DFT results

formula & space group & case & method & work function [eV] \\
\hline
PdNiGeSi & Pmn21 & (100) surface, 5.2 Å film & BLYP & 3.99 \\